Computed values

Calculations on CdHg₂S₃ (Cmc2₁) with r²SCAN+D3(BJ)-ATM+SOC (remark: doubtful: it includes the strain energy of another functional's geometry) yield an energy of mixing from CdS and HgS in the P63mc structure of 2.963 meV/atom.
With PET-OMat-S+D3(BJ) (machine-learned potential), we obtain for Cd₂HgS₃ (Cmc2₁) an energy of mixing from CdS and HgS in the P63mc structure of 2.168 meV/atom.